Computed values

Formula & Symmetry & System & Theory & Remark & Result & observed \\
\hline
As$_{2}$CrO$_{6}$ & P$\bar{3}$1m, No. 162 & - & PW91 & - & density of electronic states g(E) within roughly 0.4 eV on either side of the Fermi level 0.288 states/eV per atom; spin polarization P close to the Fermi level 43.02 %; max. atomic spin moment m$_{s}$ 3.210 μB & - \\
Ga$_{3}$In$_{3}$P$_{2}$As$_{4}$ & P2, No. 3 & C$_{P}$ defect, 1/4 substitution & PET-MAD-S 1.6 (machine-learned potential) & - & substitution energy 2.90 eV & - \\
ordered Hf$_{0.5}$Zr$_{0.5}$S$_{2}$ & I$\bar{4}$m2, No. 119 & (100) surface plane, film 7.6 angstroms in thickness & GGA-PBE & - & EA 4.96 eV & - \\
WZ indium phosphide & - & Pb$_{In}$ defect, 1/18 substitution & DFT-LDA & doubtful & net spin magnetisation per cell 0.162 μB; max. atomic spin moment m$_{s}$ 0.018 μB & - \\
TiTaO4 & I41md & - & GGA-PBEsol & - & net magnetic moment μ 0.13 μB/atom & - \\
cesium oxide & R$\bar{3}$m, No. 166 & (11$\bar{2}$0) surface plane, film 4.2 angstroms in thickness & GGA-PBE & - & EA 1.35 eV & Cs2O (R-3m): electron affinity 0.6 eV \\
ordered Ge$_{1.5}$Si$_{1.5}$N$_{4}$ & Pm, No. 6 & Al$_{Ge}$ defect (site 2 of 3), 1/6 substitution & GGA-PBEsol & - & unit-cell edge length a 7.845 Å; b-axis length 2.990 Å; cell parameter along the c axis 7.846 Å; ⟨d⟩ from the doped site to its 4 NNs 1.829 Å; lattice volume change on a per-atom basis 0.332 % & - \\
intermetallic PdAg$_{3}$ & Pnnm, No. 58 & (100) surface plane, film 7.5 angstroms in thickness & PET-MAD-S 1.6 (machine-learned potential) & - & specific surface energy 1.10 J/m2 & - \\